DFT results

We ran DFT-r2SCAN on CaY$_2$Pt$_3$ [No. 123] (on the lattice of CaSc2Pt3) and found that its (ρλ)_c is 9.933 10⁻¹⁶ Ω m².
When LaPd$_3$Si [No. 99] is calculated with DFT-r2SCAN, the (ρλ)_c is 12.13 10⁻¹⁶ Ω m².
When Ta$_3$Mo$_2$Rh [No. 123] is calculated with DFT-r2SCAN, the (ρλ)_c is 19.34 10⁻¹⁶ Ω m².
When SrMg2PtIn [I4mm] is calculated with DFT-r2SCAN, the (ρλ)_c is 12.57 10⁻¹⁶ Ω m².
When MgCd [No. 123] is calculated with DFT-r2SCAN, the (ρλ)_c is 8.146 10⁻¹⁶ Ω m².
When Nb$_2$Si [No. 140] (on the lattice of Mo2Si) is calculated with DFT-r2SCAN, the (ρλ)_c is 9.748 10⁻¹⁶ Ω m².
We ran DFT-r2SCAN on YAu$_3$P [No. 99] and found that its (ρλ)_c is 17.15 10⁻¹⁶ Ω m².
We ran GAM on YAlSi [No. 187] (remark: doubtful: it relaxed to a cell whose proportions differ from the given one's by over 8%) and found that its (ρλ)_c is 51.74 10⁻¹⁶ Ω m².
We ran DFT-r2SCAN on SrZnAgSn$_2$ [No. 119] (on the lattice of SrMgAgSn2) and found that its (ρλ)_c is 30.40 10⁻¹⁶ Ω m².
When Pt$_3$Ge$_2$ [No. 164] is calculated with DFT-r2SCAN (remark: doubtful: the cells may differ in a second way, such as a distortion that only some of them made, so their differences needn't come from the stated change), the (ρλ)_c is 13.02 10⁻¹⁶ Ω m².
When SrLaZn2Si2 [P-3m1] is calculated with DFT-PBEsol, the (ρλ)_c is 116.9 10⁻¹⁶ Ω m², the isotropic Poisson ratio (VRH) is 0.207, the longitudinal wave velocity of the polycrystalline aggregate is 5.084 km/s, the polycrystalline transverse sound velocity is 3.090 km/s and the θ$_D$^el is 360.5 K.
We ran DFT-PBEsol on In3Sb2 [P-3m1] and found that its (ρλ)_c is 34.13 10⁻¹⁶ Ω m².
We ran r²SCAN+rVV10 on PtNiSi [No. 131] and found that its (ρλ)_c is 6.671 10⁻¹⁶ Ω m².
We ran DFT-r2SCAN on MgLaY [No. 107] and found that its (ρλ)_c is 42.50 10⁻¹⁶ Ω m².
We ran DFT-r2SCAN on YTi$_2$ [No. 166] (on the lattice of YSc2) and found that its (ρλ)_c is 45.55 10⁻¹⁶ Ω m².
We ran optPBE-vdW on AlB2-type ZrB$_2$ [No. 191] and found that its (ρλ)_c is 24.29 10⁻¹⁶ Ω m².